Computed values

Within HISS, Hg2Zn3S4Se in Cm is found to have a calculated minimum direct band gap of 2.091 eV.
a (100)-oriented VIr8Ni2 surface in C2/m (19.5 Å film) was studied in vdW-DF2, where its workfunction equals 4.5 eV.
a (100)-oriented V7Rh surface in I4/mmm (6.3 Å film) was studied in HSE06, where its DOS within ~0.2 eV of EF equals 0.864 states/eV per atom.
Within DSH, CaFeSbO5 in C2/c is found to have a calculated widest band gap in the vicinity of the Fermi level of 5.745 eV, a calculated ε(lowest unoccupied) − ε(highest occupied) of 5.745 eV and a maximum atom-resolved spin moment of 4.210 μB.
Within HSE06, Bi2O2Se in C2/c is found to have a calculated energy band gap of 1.9 eV.
Within v2-sregTM, a (100)-oriented TiNi5Cu2 surface in I4/mmm (9.0 Å film) is found to have a DOS within ~0.2 eV of EF of 0.797 states/eV per atom.
Hf6CoP2 in P31m was studied in GGA-PBEsol, where its DOS within ~0.4 eV of EF equals 0.708 states/eV per atom.
Within HSE12s, a (10-11)-oriented Pt2NiSi4 surface in R-3m (9.7 Å film) is found to have a DOS within ~0.2 eV of EF of 0.317 states/eV per atom.
Within MACE-MPA-0 (machine-learned potential), the (100) surface of Co7Ge3 in C2/m (12.0 Å film) is found to have a specific surface energy of 1.5 J/m2.
Within LDA, ZrTaTiWC4 in Cm is found to have a calculated energy band gap of 0.0 eV.
Within LDA, beryllium diphosphide in C2/c (remark: doubtful: it includes the strain energy of another functional's geometry) is found to have a formation energy per atom of -0.3 eV atom⁻¹.
LaIr2GeSi in I4mm was studied in GGA-PBEsol (remark: without LO-TO splitting), where its ω_max(Γ) equals 379 cm-1.